DFT results

Calculations on the neutral point defect V<sub>La</sub> (next to 3 As, 2 Bi and 1 Sb) in As2 Bi1 La4 Sb1 (P2/m, monoclinic) (32-site supercell, all Δμ = 0 relative to the elemental phases) with DFT-HSE06 (remark: doubtful: it includes the strain energy of another functional's geometry) yield a defect formation energy of 6.35 eV.
With DFT-PBEsol, we obtain for Al3 Mg1 Sr1 (I-4m2, tetragonal) a density of states within about 0.4 eV of the Fermi energy of 0.313 states/eV per atom.
Calculations on a neutral H interstitial in Hf2Zr3Sb3 (P63/mcm) (32-atom cell, from the pure elements) with DFT-r2SCAN yield a defect formation energy of -0.91 eV.
Calculations on the (10-10) face of Bi2 Mg6 Rh1 (P-62m, hexagonal) (d<sub>slab</sub> = 14.0 Å) with r2SCAN+SOC yield a density of states within about 0.2 eV of the Fermi energy of 0.222 states/eV per atom.
With MACE-MPA-0 (machine-learned potential), we obtain for Ti2Ni2Sn (P42/mnm) a wavenumber of the lowest-lying optical phonon at the Brillouin zone centre (negative if imaginary) of 83.00 cm-1.
Calculations on the (11-20) surface of RbScHgBr6 (P312) (14.1 Å film) with HSEsol yield an electron affinity (EA) of 4.19 eV.
With MACE-MPA-0 (machine-learned potential), we obtain for La4Pd2Ag5 (P2/m) (remark: without LO-TO splitting) a highest phonon wavenumber at q = 0 (without LO–TO splitting) of 141 cm-1.
Calculations on the (110) face of Pd4 Ti1 (I4/m, tetragonal) (d<sub>slab</sub> = 8.7 Å) with vdW-DF-cx (remark: doubtful: it includes the strain energy of another functional's geometry) yield a surface energy γ of 2.13 J/m².
With DFT-HSE06, we obtain for the point defect Ba<sub>Mg</sub> in ilmenite-type magnesium titanate (on 1 of 14 sublattice sites) a theoretical maximum gap around the Fermi energy of 5.037 eV and a theoretical ε(lowest unoccupied) − ε(highest occupied) of 5.037 eV. When undoped MgTiO3 (R-3) is measured, the band gap is 3.7 eV (298 K).
With DFT-r2SCAN, we obtain for the (001) face of Pt4 Sn1 (Imma, orthorhombic) (d<sub>slab</sub> = 7.3 Å) a work function Φ of 4.99 eV.
With r2SCAN+D3(BJ), we obtain for a sheet of UB2O6 (C2/c) (2 layers) an energy of cleavage of 0.38 J/m².
Calculations on Ag6 Pd7 (R-3m, rhombohedral) with DFT-r2SCAN yield a lattice parameter a of 5.226 Å, a unit-cell parameter c of 27.46 Å, a crystal density of 10.68 g/cm^3, a mean nearest-neighbour distance of 2.691 Å and a shortest interatomic distance of 2.592 Å.
With DFT-HSE06, we obtain for Al3 As3 Ga4 P4 (R3m, rhombohedral) a theoretical maximum gap around the Fermi energy of 1.976 eV and a theoretical ε(lowest unoccupied) − ε(highest occupied) of 1.976 eV.
With DFT-r2SCAN, we obtain for Co1 Ni2 Zn1 (P4/mmm, tetragonal) a density of states within about 0.2 eV of the Fermi energy of 0.658 states/eV per atom, an average electron speed at the Fermi level of 3.742 10⁵ m/s, a degree of spin polarisation around E<sub>F</sub> of -56.90 % and a largest on-site spin moment of 2.020 Bohr magnetons.
With MACE-MPA-0 (machine-learned potential), we obtain for a neutral Bi vacancy (site 1 of 2) in a sheet of Bi2O2BrI (24-atom cell, from the pure elements) a defect formation energy of 3.76 eV.
Calculations on the point defect Bi<sub>Sn</sub> in antiperovskite Yb<sub>3</sub>SnO (on 1 of 8 sublattice sites) with DFT-r2SCAN (remark: doubtful) yield a density of states within about 0.4 eV of the Fermi energy of 4.973 states/eV per atom.
Calculations on a neutral Pt-on-Cu antisite (next to 7 Cu and 5 Pt) in Pt3NiCu4 (Amm2) (32-atom cell, from the pure elements) with r2SCAN+rVV10 (remark: doubtful: it includes the strain energy of another functional's geometry) yield a defect formation energy of 0.16 eV.
With r2SCAN+SOC, we obtain for the (001) surface of NbW (P4/nmm) (19.4 Å film) a density of states within about 0.2 eV of the Fermi energy of 0.883 states/eV per atom.
Calculations on Ge3 Ni2 Pd4 (Amm2, orthorhombic) with SOGGA yield a density of states within about 0.4 eV of the Fermi energy of 0.421 states/eV per atom and an enthalpy of mixing ΔH<sub>mix</sub> from the P-62m end members Pd<sub>2</sub>Ge and Ni<sub>2</sub>Ge of 74.89 meV per atom.
Calculations on the neutral point defect Sb<sub>As</sub> in Al6 As1 P3 Sb2 (P3m1, trigonal) (48-site supercell, all Δμ = 0 relative to the elemental phases) with DFT-r2SCAN yield a defect formation energy of 1.00 eV.
Calculations on Ag3 Au3 Ga1 (P6<sub>3</sub>/m, hexagonal) with DFT-HSE06 yield a theoretical bandgap of 0.00 eV.
With DFT-r2SCAN, we obtain for P substituting for N (site 2 of 5) in Zr5Ti3N8 (P4/mmm) (6.25% P) a density of states within about 0.4 eV of the Fermi energy of 0.389 states/eV per atom.
With r2SCAN+rVV10, we obtain for ZnTiO3 (Cmc21) a m<sub>h</sub>* (harmonic average over directions) of 1.834 m₀.
With BEEF-vdW, we obtain for Ta substituting for Y in BaY2S3 (P-3m1) (1 in 8) (remark: doubtful: it includes the strain energy of another functional's geometry) a substitution energy of 4.18 eV.
With DFT-r2SCAN, we obtain for Zr4O (Pm-3m) a density of states within about 0.4 eV of the Fermi energy of 0.757 states/eV per atom.
Calculations on Ga7 N3 Sb4 (R3, rhombohedral) with DFT-r2SCAN yield a formation energy from the elements of -0.07 eV/atom.
With MACE-MPA-0 (machine-learned potential), we obtain for a neutral Y-on-Fe antisite in YFeB (P4/nmm) (24-atom cell, from the pure elements) a defect formation energy of 3.29 eV.
With r2SCAN+rVV10, we obtain for the (110) face of Mn1 Ti2 V2 (I4/mmm, tetragonal) (d<sub>slab</sub> = 6.4 Å) (remark: doubtful) a total magnetic moment per atom of 0.43 μB/atom.
With PBEsol+D3(BJ), we obtain for NaBeP (P4/nmm) a wavenumber of the lowest-lying optical phonon at the Brillouin zone centre (negative if imaginary) of 161.6 cm-1.
Calculations on the (010) face of ordered Ta<sub>0.5</sub>Nb<sub>0.5</sub>Mo (Cmm2, orthorhombic) (d<sub>slab</sub> = 6.9 Å) with DFT-HSE06 (remark: doubtful: it includes the strain energy of another functional's geometry) yield a surface energy γ of 2.92 J/m².
With DFT-r2SCAN, we obtain for the (110) face of In1 Se4 Sn3 (P4/mmm, tetragonal) (d<sub>slab</sub> = 11.8 Å) a surface energy γ of 0.14 J/m².
With SevenNet-l3i5 (machine-learned potential), we obtain for Fe4 Ni5 Pd1 (Pmmm, orthorhombic) a wavenumber of the lowest-lying optical phonon at the Brillouin zone centre (negative if imaginary) of 44.76 cm-1.